Calculated properties

amorphous La2Si2O7, reaction Si-O + HCl → Si-Cl + H-O of one molecule with one Si-O bond, at one 1.66 Å bond picked as typical, with the attacked Si bonded to 4 O, and the leaving O to 2 Si at an angle of 118° to the bond
functional: PBE0-D3(BJ) on r2SCAN+rVV10 geometries
remark: a learned potential made the glass; the molecule splits at another bond first
calculated zone-centre energy gap of the cell at the product geometry: 6.92 eV

a-InGaZnO4, reaction Zn-O + HBr → Zn-Br + H-O of one molecule with one Zn-O bond, at one 1.92 Å bond picked for a low transition state, with the attacked Zn bonded to 4 O, and the leaving O to 2 Ga and 1 Zn at angles of 122° and 123° to the bond
functional: PBE0-D3(BJ) on r2SCAN+rVV10 geometries
remark: a learned potential made the glass; the molecule falls apart with no barrier; the attacked bond doesn't fully break
calculated zone-centre energy gap of the cell at the product geometry: 3.25 eV